First-principles data

Q: What does r2SCAN give for Ba<sub>2</sub>GeO<sub>3</sub> in No. 14?
A: The mean atomic volume is 20 A^3/atom.